Simulation summary

r²SCAN+rVV10 gives LaAl3Te6 (space group I422) a density of 4.96 g/cm³ and a cohesive energy of 3.90 eV/atom.